cubic InCuAu2 (Fm-3m)
functional: r²SCAN-L
remark: doubtful: it includes the strain energy of another functional's geometry
total energy with respect to the Pmmn structure: 22.90 meV/atom

cubic Ni3Mo (Pm-3n)
functional: PET-OMat-S (machine-learned potential)
total energy with respect to the Pmmn structure: 93.05 meV/atom